Calculated properties

HSE06 gives ZrTeSe [P1] (P1 order with 67% unlike pairs) a density of states within about 0.4 eV of the Fermi level of 0.237 states/eV per atom.

PBEsol gives Sr4Pd2Au [No. 160] (R3m-type order, 75% pairs of dissimilar atoms) a density of states within about 0.4 eV of the Fermi level of 0.545 states/eV per atom and an energy relative to the R-3m order with 100% unlike pairs of -4.347 meV/atom.

HSE03 predicts that FeWP2 [P-6m2] (remark: doubtful: the average over energy may be far from the value at the Fermi level itself, and can even change the other way) has a density of states within about 0.4 eV of the Fermi level of 0.416 states/eV per atom.

PBEsol predicts that LuScS2 [P-3m1] has a density of states within about 0.4 eV of the Fermi level of 0.351 states/eV per atom.

PBEsol gives VF3 [Pm-3m] (spins 90° spiral) a density of states within about 0.4 eV of the Fermi level of 0.633 states/eV per atom, a largest spin moment on one atom of 1.804 μB and an energy relative to the parallel start of 9.763 meV per V atom.

r2SCAN predicts that Hf3NbRh12 [Im-3m] (at 8 GPa) has a density of states within about 0.4 eV of the Fermi level of 0.727 states/eV per atom.

LDA predicts that HfV2SnS8 [No. 10] has a density of states within about 0.4 eV of the Fermi level of 0.566 states/eV per atom, a spin polarisation near the Fermi level of 59.01 % and a largest spin moment on one atom of 1.072 μB.

LDA predicts that TiSn3S6Te2 [No. 156] has a density of states within about 0.4 eV of the Fermi level of 0.294 states/eV per atom.

OFR2 predicts that Re2Ti2S3Te5 [P3m1] has a density of states within about 0.4 eV of the Fermi level of 0.662 states/eV per atom.

r2SCAN+SOC predicts that C12H8Br2AuN4 [No. 2] (remark: doubtful: the average over energy may be far from the value at the Fermi level itself, and can even change the other way) has a density of states within about 0.4 eV of the Fermi level of 0.104 states/eV per atom.

PBEsol gives Ta8Co2AlGa [No. 89] ((001)-plane biaxial strain: -3%, cell clamped out of plane) a density of states within about 0.4 eV of the Fermi level of 0.753 states/eV per atom, an energy relative to the unstrained cell of 48.16 meV/atom and a mean in-plane stress, positive in tension of -17.14 GPa.

r2SCAN gives W2MnPtNi2 [No. 99] ((100) plane strained biaxially by +1.6%) a density of states within about 0.4 eV of the Fermi level of 0.778 states/eV per atom and a largest spin moment on one atom of 3.492 μB.

PBEsol gives Zr4NO [No. 109] (remark: doubtful: the average over energy may be far from the value at the Fermi level itself, and can even change the other way) a density of states within about 0.4 eV of the Fermi level of 0.493 states/eV per atom.

r2SCAN predicts that Co21Ga2B6 [Fm-3m] (at 8 GPa) has a density of states within about 0.4 eV of the Fermi level of 0.904 states/eV per atom, a spin polarisation near the Fermi level of -59.60 % and a largest spin moment on one atom of 2.014 μB.

TM predicts that PuO [No. 166] (+2.4% strain applied along the [1-100] axis) (remark: doubtful) has a density of states within about 0.4 eV of the Fermi level of 1.136 states/eV per atom.

LDA gives Nb2W2CN2 [C2] (C2 order) a density of states within about 0.4 eV of the Fermi level of 0.361 states/eV per atom.